At the r2SCAN meta-GGA level, CdHf$_4$C$_2$As (space group P-6m2) (remark: doubtful) shows a refractive index at 589 nm of 2.910.
At the r2SCAN meta-GGA level, the Ti-Fe-Rh compound Ti$_3$FeRh$_2$ (space group P4/mmm) (remark: doubtful: two programs disagree under PBEsol) shows a refractive index at 589 nm of 3.860 and an extinction coefficient at 193 nm of 2.567.
According to DFT (PBEsol), AuCd-type IrMo (remark: doubtful: two programs disagree under PBEsol) has a refractive index at 589 nm of 5.111, an extinction coefficient at 589 nm of 3.414 and an extinction coefficient at 193 nm of 2.918.
According to r2SCAN meta-GGA, the Mg-Cd compound MgCd$_3$ (space group Pmmn) (on the lattice of MgAg3) (remark: doubtful) has a refractive index at 589 nm of 3.863.